Formula, Symmetry, System, Functional, Theoretical band gap [eV]
2H delafossite copper aluminum dioxide, -, -3.6% (112̄0) biaxial strain, hybrid DFT (HSE06), 3.6
Al₆P₂AsSb₃, P3m1, at the lattice parameters of Ga₆P₂AsSb₃, vdW-DF-cx, 0.3